MoPt2-type VPt₂, -2.25% (010) biaxial strain
functional: r2SCAN
longest V bond length in the first coordination shell: 2.759 Å
strain perpendicular to the (010) plane: 2.652 %

NbVO₅ in #40, +1.2% (001) biaxial strain
functional: r2SCAN
longest V bond length in the first coordination shell: 1.705 Å
strain perpendicular to the (001) plane: -2.198 %

Ca₂VAsO₇ in #8, ε_[100] = +1%, uniaxial
functional: r2SCAN
longest V bond length in the first coordination shell: 1.788 Å
avg. transverse strain ε_T: -0.344 %

Tl₃VO₄ in #44, ε_[100] = +0.75%, uniaxial
functional: r2SCAN
longest V bond length in the first coordination shell: 1.731 Å
avg. transverse strain ε_T: -0.254 %

VPd₂ in #71
functional: r2SCAN
longest V bond length in the first coordination shell: 2.791 Å

YVS4 in P-1, at 2 GPa
functional: HSE06+D3
longest V bond length in the first coordination shell: 2.149 Å
dilatation ΔV/V: -9.041 %

alpha-V₂O₅ in #59, -1.5% (100) biaxial strain
functional: r2SCAN
longest V bond length in the first coordination shell: 1.999 Å
strain perpendicular to the (100) plane: 0.911 %

V₃Cu in #65
functional: r2SCAN
longest V bond length in the first coordination shell: 3.083 Å

Zn3V2O8 in P-1
functional: r2SCAN
longest V bond length in the first coordination shell: 1.748 Å